DFT results

According to HSE, RuPd4IrSi3 (space group Amm2) has a volume of 14 Å^3/atom.